r²SCAN run on Rb₂Zn₃F₈ (C2/m, no. 12) finished: closest Zn–F contact distance = 2.00 angstrom, closest Rb–F contact distance = 2.69 angstrom
r²SCAN run on Y2Ir5GeB2 (P4/mbm) finished: Bader partial charge averaged over Y sites = 1.75 e, Bader partial charge averaged over Ir sites = -0.75 e, Bader partial charge averaged over Ge sites = 0.33 e, Bader partial charge averaged over B sites = -0.04 e